a-In-Zn-O (cation ratio In:Zn = 1:5), O atom (of a hydroxyl; neighbours Zn at 1.91 Å (which has 4 O), Zn at 1.94 Å (4 O), Zn at 2.13 Å (5 O); H at 0.994 Å; 0.99 Å from the defect) at interstitial H (charge -1; as a hydroxyl; nearest metals Zn at 2.0 Å, Zn at 2.3 Å, Zn at 2.5 Å, Zn at 2.5 Å and Zn at 2.8 Å); r2SCAN (remark: such values missed their lab check; a learned potential made the glass; it may ionize in a larger cell; metals trap two of the electrons, and in HSE06 such forms are almost never as stable as charge +1; the sign means little, as η is near 1); oxygen-17 quadrupolar coupling C_Q -4.68 MHz; EFG asymmetry parameter η 0.88
adsorbed Ru monomer on Pt(111) stretched biaxially by 3%; transition-state theory on RPBE with PBEsol's prefactor (remark: not checked against measurements); single-path hopping rate in the most favourable direction at 25 °C 150000 s⁻¹; single-path hopping rate in the most favourable direction at 100 °C 4.8e+06 s⁻¹; single-path hopping rate in the most favourable direction at 250 °C 2.5e+08 s⁻¹; single-path hopping rate in the most favourable direction at 400 °C 2.2e+09 s⁻¹
a free-standing (001) film of 6 cation layers cut from antipolar orthorhombic (Pbca) ZrO2, indexed on a 10.1 × 5.3 × 5.1 Å cell, with 2 × (O replaced by 2 F) on each face per 53 Å² cell; one-shot HSE06 on r2SCAN+rVV10 orbitals and geometries (remark: not checked against measurements); surface energy γ (mean of both faces, relative to the crystal and free HF and H2O at 0 K) -0.1 J/m²; E − E_ref (ref.: bulk monoclinic P21/c with isolated HF and H2O at 0 K) 27.1 meV per cation; bulk energy of the parent phase with respect to monoclinic P21/c bulk 54.5 meV per cation
tetragonal zirconium silicate [I41/amd], B replacing O (B_O); HSE06 (remark: the carriers may be the host's own; a charge may not be stable; the host's gap may be too narrow); transition level ε(-2/-3) measured from the VBM 5.83 eV; transition level ε(-2/-3) measured down from the CBM 0.63 eV
zincite (zinc oxide), H–Si defect pair (H_i–Si_Zn), net spin 1 μB at charge +2 and 0 μB at charge +1; DD-r2SCAN + one-dimensional multiphonon theory with HSE06 coupling (remark: one charge is never the lowest (negative U); the pair isn't bound at some charges; near or past the s-wave limit, so it only shows fast capture; such values missed their lab check badly, and real capture can be far faster); electron capture cross section by direct multiphonon emission at 300 K for the defect in charge state +2 1.8e-12 cm²
ZB indium phosphide, vacancy–N defect pair (V_P–N_P), charge 0, spin 1/2, about C1 symmetry, nucleus: In with 1 N at 2.25 Å and 2 P at 2.64 Å, with the most spin; DD-PBE0 on HSE06 geometries (remark: this charge is never the stable one; the isotropic part lacks core polarization); isotropic hyperfine coupling constant a_iso for ¹¹⁵In 3248 MHz; b(¹¹⁵In) (A∥ = a + 2b) 73.0 MHz
BP (space group F-43m) doped with 6.7×10²⁰ cm⁻³ Ge occupying 1.56% of the P sublattice, periodic array of neutral dopants, at the undoped r2SCAN lattice, no spin-orbit coupling; HSE06 on r2SCAN geometries (remark: not checked against measurements); host-core-aligned shift of the valence band maximum (VBM) with doping 0.167 eV; fraction of spectral weight preserved at the valence band edge 89 %; Ge contribution to the valence band maximum 4.8 %; CBM energy of the doped crystal relative to the pristine CBM, after alignment at the host cores 0.038 eV; Bloch character retained by the conduction band edge 99 %; Ge-projected weight of the conduction-band edge 0.5 %
CoSi [P213], free-standing 1.75 nm thick (100) film, 32 atomic layers, both faces Co/Si-terminated and cut 0.87 Å above the next Co/Si layer, with 5.2 N atoms/nm² adsorbed in an ordered layer on the top face; RPBE on rescaled r2SCAN geometries (remark: not checked against measurements); adsorption energy per N atom relative to ½ N2 (negative = bound, no ZPE) 0.39 eV
gaseous AlMe(NH2), name: amido(methyl)aluminium; binary-encounter-Bethe (BEB) theory on Hartree-Fock orbitals with an ωB97M-V threshold (remark: this method missed its lab check); σ_max (total electron-impact ionization) 9.08 Å²
vapor-phase abstraction reaction of Ta(CH3)3Cl2 with bromine atoms producing Ta(CH2)(CH3)2Cl2 and HBr; r2SCAN-D4//ωB97X-D3(BJ) (remark: the same calculation in ωB97M-V missed its lab check on activation energies; the saddle lies below the separated products); doublet TS enthalpy relative to isolated reactants (T = 298 K) 10.1 kJ mol⁻¹
low-density a-InGaZnO4 model with ρ = 5.53 g·cm⁻³, Zn atom (bonded to 4 O; 3.47 Å from the defect) at an O vacancy with one H 4.3 Å away (charge +1; as H on metal; the missing O was bonded to 3 Ga and 1 Zn; the metals nearest to the vacant site are Ga at 2.1 Å, Zn at 2.2 Å, Ga at 2.4 Å, Ga at 2.5 Å and Ga at 3.1 Å); r2SCAN (remark: such values missed their lab check; a learned potential made the glass; the structure isn't a minimum in HSE06; the sign means little, as η is near 1); zinc-67 quadrupolar coupling C_Q -18.6 MHz; EFG asymmetry parameter η 0.94
T-phase (P42/nmc) Hf0.5Zr0.5O2 (101) film with 6 layers of metal ions and vacuum on both sides, indexed on a 3.6 × 3.6 × 5.2 Å cell, Hf and Zr in alternate planes, 1×2 cell, bare, doped with 2 Y for Hf and 1 O vacancy per 90 Å² cell, dopants in the second cation layer at the face with the lower vacuum level before doping; r2SCAN+rVV10 (remark: not checked against measurements); layer-resolved mean bond-vector change on doping, cation layer 1 from the higher-E_vac face of the pristine film 0.02 Å; layer-resolved mean bond-vector change on doping, cation layer 2 from the higher-E_vac face of the pristine film 0.03 Å; layer-resolved mean bond-vector change on doping, cation layer 3 from the higher-E_vac face of the pristine film 0.06 Å; layer-resolved mean bond-vector change on doping, cation layer 4 from the higher-E_vac face of the pristine film 0.12 Å; layer-resolved mean bond-vector change on doping, cation layer 5 from the higher-E_vac face of the pristine film 0.36 Å; layer-resolved mean bond-vector change on doping, cation layer 6 from the higher-E_vac face of the pristine film 0.60 Å
the aqueous cleavage of the Ti-N bond of TiF3-NHTi(OH)3 (a cluster model of the oxidised surface of a nitride of Ti) by H2O2 (keeping its O-O bond), 3 further explicit waters, etchant at 1 mol/L, a path on which the metal first binds the new group; ωB97M-V/SMD//B3LYP-D4 (remark: this method missed its lab check; includes the metal's uptake of water; the metal may hold too few waters; forms with a further bridge, which can be much lower, were left out); third-intermediate free energy relative to infinitely separated reactants (non-water ligand added to the metal, bond still intact, T = 25 °C) -104.7 kJ mol⁻¹; free energy of the Ti–N bond-breaking transition state TS4 relative to the isolated reactants at 25 °C -88.2 kJ mol⁻¹; ΔG of the product complex vs. separated reactants (25 °C) -173.3 kJ mol⁻¹
an O vacancy with added 2 H near the interface of HfO2 on Ge(001), 0.4 Å into the amorphous HfO2 from interface 1, the upper (001) face of Ge against HfO2; HISS (remark: one site in one model; includes a wider rearrangement of the stack; the carrier is trapped on other atoms nearby; not checked against measurements); total binding energy with respect to 2 isolated H atoms (positive = stable), with the charge state held at +1 6.23 eV
diffusion of the O vacancy along the Σ3 (112)[1-10] symmetric tilt grain boundary in rock-salt MgO, charge 0; DD-PBE0 (remark: the same calculation in r2SCAN missed its lab check); energy barrier to migration along [1-10] 2.93 eV; energy barrier to migration along [11-1] 2.93 eV
gas-phase dissociative electron attachment e⁻ + MnCp(CO)(OH2) → MnCp(CO)⁻ + H2O; ωB97M-V//ωB97X-D3(BJ) (remark: not checked against measurements; a ground state's spin is unsure; spin-contaminated); thermodynamic threshold energy at 0 K -0.20 eV
a-Ga-Zn-O (cation ratio Ga:Zn = 5:1), O atom (bonded to 3 Ga at 1.83 to 2.05 Å), defect-free, quenched sample 6; HSE06 on r2SCAN geometries (remark: such values missed their lab check; a learned potential made the glass); oxygen-17 quadrupolar coupling C_Q 6.03 MHz
non-crystalline Ga2O3, O atom (bonded to 3 Ga; 2.34 Å from the defect) at an O vacancy with one H 3.0 Å away (charge -1; as H on metal; the missing O was bonded to 3 Ga; the metals nearest to the vacant site are Ga at 1.5 Å, Ga at 1.8 Å, Ga at 2.3 Å, Ga at 3.2 Å and Ga at 3.5 Å); r2SCAN (remark: not checked against measurements; a learned potential made the glass; metals trap two of the electrons; without the cell's charged background, about 0.2 eV higher per unit of positive charge; with the core hole its sign may differ); initial-state O 1s core-level binding energy shift relative to the O average in the defect-free film -0.53 eV; initial-state oxygen 1s core-electron binding energy minus that of the same atom without the defect -0.39 eV
polar orthorhombic (Pca21) HfO2 with La on 3.12% of the cation sites and H on 1.56% of the anion sites, stress-free, one quasi-random Hf31LaO63H cell, single domain, axis 1 the long one and 3 along the polarization as counted from fluorite; r2SCAN (remark: not checked against measurements); C44 95 GPa; C55 89 GPa; C66 129 GPa
amorphous In-Ga-Zn oxide (In:Ga:Zn = 10:1:1), In atom (with a share of the trapped electrons; neighbours O at 2.15, 2.20, 2.28 and 2.33 Å; nearest metal Ga at 2.78 Å; 1.67 Å from the defect) at an O vacancy (charge 0; the missing O was bonded to 2 In and 1 Ga; nearest metals In at 1.7 Å, Ga at 1.8 Å, In at 2.6 Å, Zn at 3.7 Å and Ga at 3.8 Å); HSE06 ΔSCF on r2SCAN geometries (remark: not checked against measurements; a learned potential made the glass); In 3d BE shift vs. mean In BE of the defect-free film 0.26 eV
two-layer ZrSSe on ZrS2 heterostructure in the AbC AcB stacking, with S-Zr-Se sequence from the bottom in the top layer, sites lettered from the bottom, anions in capitals, strained to a common lattice; LDA (remark: not checked against measurements); spacing of the atomic planes bounding the van der Waals gap 2.861 Å; potential step (top vacuum minus bottom vacuum) 12.5 mV; interlayer shear mode frequency in the rigid-layer approximation 14.5 cm^-1; rigid-layer LBM frequency 38.8 cm^-1
a shorted capacitor of tetragonal (P4mm) PbTiO3 (001) between Ni-ended NiAl(001) electrodes, 16 cation planes thick, ending in TiO2 below and PbO above, CsCl-type NiAl strained to fit the film, abrupt single-domain model, polarized away from the top interface; PBEsol on r2SCAN+rVV10 geometries (remark: the same calculation in HSE06 missed its lab check; carriers spilled into the film in r2SCAN+rVV10, so barriers and fields reflect a pinned band edge, not the interface); electron barrier height for polarization directed away from the interface 0.76 eV; Schottky barrier for electrons ΦBn (P toward the contact) -0.44 eV; φBp at the interface where P points from the electrode into the film 0.85 eV; φBp at the interface where P points from the film into the electrode 2.06 eV
amorphous 3:2:1 indium-gallium-zinc oxide, Zn atom (bonded to 4 O; to 5 O without the defect; 3.66 Å from the defect) at an O vacancy holding one H (charge +1; as H on metal; the missing O was bonded to 1 In, 2 Ga and 1 Zn; nearest metals Ga at 1.8 Å, In at 2.0 Å, Ga at 2.6 Å, Zn at 3.1 Å and Ga at 3.2 Å); LAK on r2SCAN geometries (remark: such values missed their lab check; a learned potential made the glass); zinc-67 quadrupolar coupling C_Q 16.8 MHz
(001)-oriented polar orthorhombic Hf0.5Zr0.5O2 (space group Pca2_1) between short-circuited (110)-oriented tungsten electrodes, 8 cation planes thick, ordered alloy, bcc W strained to fit the film, abrupt single-domain model, polarization counted from cubic fluorite, with Ru in place of the metal of the electrode's first plane at its top interface, at the bottom electrode; PBEsol on r2SCAN+rVV10 geometries (remark: the same calculation in r2SCAN+rVV10 missed its lab check; an electrode reconstructed; includes any change in the interface's bonding); change in the interfacial barrier EC − EF on ferroelectric switching (P away from minus toward the electrode) -0.40 eV
wurtzite aluminum nitride [P63mc], Mo replacing Al (Mo_Al), charge -1, spin 2, about C1 symmetry, nucleus: Al with 4 N at 1.82 to 1.91 Å, 3.21 Å from the atom with the most spin; DD-PBE0 on HSE06 geometries (remark: the isotropic part lacks core polarization); ²⁷Al isotropic hyperfine coupling constant 6.42 MHz; ²⁷Al anisotropic hyperfine constant b (A∥ = a + 2b) -0.46 MHz
crystalline Si3Ge (P-4m2) with 3.8×10²⁰ cm⁻³ of N impurities at 1.04% Si-site occupancy, ordered alloy, periodic array of neutral dopants, site beside 4 Si, at the undoped r2SCAN lattice, site symmetry m, no spin-orbit coupling; TASK on r2SCAN geometries (remark: not checked against measurements; another form is close in energy, and other methods may prefer it); N-projected weight of the conduction-band edge 0.0 %; minority-spin CBM minus majority-spin CBM 0.011 eV
gaseous SiH3(CH2Ph), name: (benzyl)silane; binary-encounter-Bethe (BEB) theory on Hartree-Fock orbitals with an ωB97M-V threshold (remark: this method missed its lab check); σ_max (total electron-impact ionization) 19.1 Å²
Ge diffusion within the Σ5 symmetric tilt grain boundary with (210) boundary plane and [001] tilt axis in fcc Rh; r2SCAN (remark: this method missed its lab check; may depend on the cell's width); barrier to germanium migration by an interstitial or interstitialcy mechanism along [1-20] 1.73 eV
gas-phase oxidative addition MoCp2 + GeH4 → MoH(GeH3)Cp2; transition-state theory with Eckart tunneling on PBE0-D3(BJ)//ωB97X-D3(BJ) (remark: the same calculation in ωB97M-V missed its lab check on rates; spin-contaminated; needs a change of spin, so may be far slower; another path, which needs no crossing of spins, may set the rate; may be far slower at low pressure); singlet-channel log₁₀[k∞(100 °C)/(cm³ molecule⁻¹ s⁻¹)] -16.8; singlet-channel log₁₀[k∞(200 °C)/(cm³ molecule⁻¹ s⁻¹)] -15.9; singlet-channel log₁₀[k∞(300 °C)/(cm³ molecule⁻¹ s⁻¹)] -15.3; singlet-channel log₁₀[k∞(400 °C)/(cm³ molecule⁻¹ s⁻¹)] -14.8
bare NiSi (010) substrate (Pnma axes, b < a, c), Cl atom (in Cl4W; bonded to W, and to Ni of the surface; Cl-W 2.35 Å, Cl-surface Ni 2.43 Å) of reacted WCl5 (split into Cl4W (on Ni and Si) and Cl (on Si)), coverage 0.89 per nm²; r2SCAN+rVV10 (remark: the thin slab distorts; the surface is metastable, as it has a lower form; other products may be lower); height h above the top non-H atom of the adsorbate-free slab 2.5 Å
HfO2(-111) (monoclinic, clean surface), band of the antisymmetric Hf-O stretch of O bonded to three Hf (mixed with the antisymmetric Hf-O stretch of O bonded to two Hf; skeletal bend at Hf bonded to seven O; one mode per cell) at the reacting site after the step HfCl3* → HfCl2* + Cl* (earlier: HfCl4 dissociates at its bond to Cl), 1.3 nm² cell; r2SCAN+rVV10 (remark: such values missed their lab check in r2SCAN+rVV10; the product may have lower forms; less sure, as it couples to atoms that were held); vibrational frequency in the harmonic approximation 640 cm^-1
Ge(100)-(2×1)-Cl with Cl–Ge–Ge–Cl dimers, after uptake of 18.8 O per nm², 1.28 nm² cell; r2SCAN+rVV10 (remark: a rebuilt layer, which a real surface needn't reach); pre-modification mean Bader charge of surface Ge that becomes bonded to 2 added O 0.07 e; mean net atomic charge (Bader) after modification, surface Ge with 2 added O neighbours 1.29 e; average backbond length to Ge before the modification for surface Ge bound to 2 of the added O (intact backbonds only) 2.458 Å; average backbond length to Ge after the modification for surface Ge bound to 2 of the added O (intact backbonds only) 2.437 Å